First-principles data

r²SCAN+rVV10 predicts that I1 O6 Sb1 (#148) has an average volume per atom of 11.4 Å³ per atom.